| compound | symmetry | system | theory | strain normal to the plane (at 1.4% shear strain) [%] | strain normal to the plane (at 3.5% shear strain) [%] | strain normal to the plane (at 7% shear strain) [%] | strain normal to the plane (at 10.5% shear strain) [%] | strain normal to the plane (at 14% shear strain) [%] | strain normal to the plane (at 17.5% shear strain) [%] |
|---|---|---|---|---|---|---|---|---|---|
| aluminum antimonide (AlSb) | F4̄3m | in shear on (111) along [11-2], other stresses relaxed | r2SCAN meta-GGA | 0.0 | 0.1 | 0.1 | 0.1 | 0.1 | 0.0 |